DFT results

Q: What does PET-OMat-S (machine-learned potential) give for Mo3CrN4 (space group P-6m2) (remark: without LO-TO splitting)?
A: The highest zone-center phonon frequency is 598 cm-1.

Task: estimate the PET-OMAD-S (machine-learned potential) result for MoP2 (molybdenum diphosphide) (space group C2/m) (remark: without LO-TO splitting).
Answer: highest zone-center phonon frequency 454 cm-1

Q: What does PET-MAD-S 1.6 (machine-learned potential) give for Ag2PdSn (space group Pmmn) (remark: without LO-TO splitting)?
A: The highest zone-center phonon frequency is 168 cm-1.

Task: estimate the PBE+D3(BJ) result for Cd2AsI (space group P3m1) (remark: without LO-TO splitting).
Answer: highest zone-center phonon frequency 207 cm-1

Task: estimate the MACE-MPA-0 (machine-learned potential) result for MgTiNi2Bi2 (space group R3m) (remark: without LO-TO splitting).
Answer: highest zone-center phonon frequency 204 cm-1

Q: What does PET-OMAD-S (machine-learned potential) give for Ba2InBi (space group Amm2) (remark: without LO-TO splitting)?
A: The highest zone-center phonon frequency is 109 cm-1.

Q: What does PBEsol give for TiNiSi2 (space group Pmmn) (remark: without LO-TO splitting)?
A: The highest zone-center phonon frequency is 439 cm-1.

Q: What does PET-OMAD-S (machine-learned potential) give for Zr4AuP (space group P4/mcc) (remark: without LO-TO splitting)?
A: The highest zone-center phonon frequency is 309 cm-1.

Q: What does rev-vdW-DF2 give for a sheet of C (space group Fmmm) (2 layers) (remark: without LO-TO splitting)?
A: The highest zone-center phonon frequency is 1576 cm-1.

Q: What does PBEsol give for MnFe3 (space group Cmmm) (remark: without LO-TO splitting)?
A: The highest zone-center phonon frequency is 334 cm-1.

Task: estimate the PET-MAD-S 1.6 (machine-learned potential) result for ordered Zr0.8Ti0.2C (space group C2/m) (remark: without LO-TO splitting).
Answer: highest zone-center phonon frequency 655 cm-1

Task: estimate the PBEsol result for Ga5P4Sb (space group I-4m2) (remark: without LO-TO splitting).
Answer: highest zone-center phonon frequency 366 cm-1

Task: estimate the PBE result for Pb2Si3C5 (space group C2) (remark: without LO-TO splitting).
Answer: highest zone-center phonon frequency 794 cm-1

Task: estimate the LDA result for KYAl8 (space group C2/m) (remark: without LO-TO splitting).
Answer: highest zone-center phonon frequency 407 cm-1

Task: estimate the SevenNet-l3i5 (machine-learned potential) result for SrCuMnAs2 (space group I-4m2) (remark: doubtful: it relaxed to a cell whose proportions differ from the given one's by over 8%; without LO-TO splitting).
Answer: highest zone-center phonon frequency 213 cm-1

Task: estimate the PBE result for Y2Pt2BiSb (space group R3m) (remark: without LO-TO splitting).
Answer: highest zone-center phonon frequency 184 cm-1

Task: estimate the PBEsol result for LaPt2GeSi (space group Pmm2) (remark: without LO-TO splitting).
Answer: highest zone-center phonon frequency 346 cm-1

Task: estimate the PBEsol result for YCuAsP (space group P4/nmm) (remark: without LO-TO splitting).
Answer: highest zone-center phonon frequency 308 cm-1

Task: estimate the SevenNet-0 (machine-learned potential) result for CoAgSi4 (space group R-3m) (remark: doubtful: it relaxed to a cell whose proportions differ from the given one's by over 8%; without LO-TO splitting).
Answer: highest zone-center phonon frequency 401 cm-1

Q: What does PET-OMat-S (machine-learned potential) give for Ta3Ge4Si2 (space group C2) (remark: without LO-TO splitting)?
A: The highest zone-center phonon frequency is 361 cm-1.

Task: estimate the MACE-MPA-0 (machine-learned potential) result for Si3GeSn2 (space group I-4m2) (remark: without LO-TO splitting).
Answer: highest zone-center phonon frequency 313 cm-1

Q: What does PBEsol give for Al3PAs2 (space group I-4m2) (remark: without LO-TO splitting)?
A: The highest zone-center phonon frequency is 424 cm-1.

Task: estimate the PBEsol result for In2AlAs2Sb (space group Imm2) (remark: without LO-TO splitting).
Answer: highest zone-center phonon frequency 327 cm-1

Task: estimate the MACE-MPA-0 (machine-learned potential) result for FeCoNi2B2 (space group Fmm2) (remark: without LO-TO splitting).
Answer: highest zone-center phonon frequency 510 cm-1

Q: What does SevenNet-l3i5 (machine-learned potential) give for ordered Hf0.75Ti0.25C (space group R-3m) (remark: without LO-TO splitting)?
A: The highest zone-center phonon frequency is 723 cm-1.

Task: estimate the PET-OMAD-S+D3(BJ) (machine-learned potential) result for InGaAlAs3 (space group Cm) (remark: without LO-TO splitting).
Answer: highest zone-center phonon frequency 355 cm-1

Task: estimate the PET-OMat-S (machine-learned potential) result for MnNiS2 (space group R-3m) (remark: without LO-TO splitting).
Answer: highest zone-center phonon frequency 274 cm-1

Q: What does PET-OMat-S (machine-learned potential) give for ScCoTeSe (space group P3m1) (remark: without LO-TO splitting)?
A: The highest zone-center phonon frequency is 241 cm-1.

Task: estimate the PET-OMat-S (machine-learned potential) result for AgInBi (space group Imm2) (remark: without LO-TO splitting).
Answer: highest zone-center phonon frequency 105 cm-1

Q: What does Stillinger-Weber (force field) give for ordered Cd0.75Hg0.25S0.5Se0.5 (space group Cm) (remark: without LO-TO splitting)?
A: The highest zone-center phonon frequency is 363 cm-1.

Q: What does PBEsol give for Al3NPAs (space group P3m1) (remark: without LO-TO splitting)?
A: The highest zone-center phonon frequency is 664 cm-1.

Q: What does rVV10 give for ordered W0.5Mo0.5O3 (space group Pm) (remark: without LO-TO splitting)?
A: The highest zone-center phonon frequency is 1001 cm-1.